Computed values

Q: What does r2SCAN give for EuYSi4N7 (P63mc)?
A: The effective density of states in the valence band at 300 K is 8.7e+20 cm⁻³, the VB1–VB2 splitting in the spin channel of the VBM is 0.00 eV and the splitting between the highest spin-up and highest spin-down valence states is 2.44 eV.

Q: What does r2SCAN give for Na3AgGe (sodium silver germanide) (Cmcm)?
A: The plasma energy is 1.23 eV, the √⟨v_F²⟩ is 3.26 ×10⁵ m/s, the ρλ is 113 ×10⁻¹⁶ Ω m², the minimum plasma frequency is 0.57 eV, the maximum plasma frequency is 1.54 eV and the product of bulk resistivity and mean free path (ρ0λ) along the optimal axis is 73.1 ×10⁻¹⁶ Ω m².

Q: What does r2SCAN give for Ti4PdPt intermetallic (P4/mmm)?
A: The minimum titanium–platinum bond distance d_min is 2.72 angstrom and the minimum titanium–palladium bond distance d_min is 2.74 angstrom.

Q: What does r2SCAN give for CaMgNi2In4 intermetallic (Amm2)?
A: The shear modulus is 33.2 GPa, the elastic modulus is 86.2 GPa, the Poisson's ratio is 0.30, the density is 6.60 g/cc, the bulk modulus (K) is 71.3 GPa and the universal anisotropy index (5G_V/GR + KV/KR − 6) is 0.48.

Q: What does r2SCAN give for La3In7 (Cmmm) (remark: metallic, and in good metals electrons carry most of the heat)?
A: The K/G is 1.87, the P-wave velocity VP is 3.35 km s⁻¹, the shear wave velocity is 1.87 km s⁻¹, the average sound velocity is 2.08 km s⁻¹, the TD is 205 K and the amorphous limit of the lattice thermal conductivity is 0.43 W/m·K.

Q: What does HSE06 give for Cs7Co4Se8 (cesium cobalt selenide) (C2/c)?
A: The calculated minimum vertical gap between the valence and conduction bands is 1.26 eV.

Q: What does r²SCAN+rVV10 give for Rb2MgTlSb2 (Ibam)?
A: The antimony 5s band centre (filled states only, Fermi level at zero) is -8.85 eV, the Sb 5p orbital occupancy per atom is 4.3 and the antimony 5p band centre (filled states only, Fermi level at zero) is -1.95 eV.

Task: estimate the r2SCAN result for Ba2AgAu4In3 (P-4m2).
Answer: (ρλ)_max (worst transport axis) 28.1 ×10⁻¹⁶ Ω m²

Q: What does r²SCAN+rVV10 shifted to the HSE06 gap give for C4H14F2N2O10P2U2 (P-1)?
A: The refractive index in the long-wavelength limit is 1.68, the high-frequency dielectric constant is 2.83, the refractive index n (λ = 589 nm) is 1.70, the birefringence Δn at long wavelengths is 0.098, the birefringence value (Δn) at λ = 589 nm is 0.095 and the Abbe's number is 43.

Task: estimate the r²SCAN+rVV10 result for La2SeS2 (P-3m1).
Answer: heat of formation -2.5 eV per atom

Task: estimate the r2SCAN result for Sc6BiAs2S3 (C2/m).
Answer: interband ε2 at 3 eV 9.4 and interband ε2 at 5 eV 8.1

Q: What does r2SCAN give for Ni9Pt2Sb (nickel platinum antimonide) (P4/mmm)?
A: The (ρλ)_max (worst transport axis) is 13.3 ×10⁻¹⁶ Ω m² and the transport spin polarization is 56 %.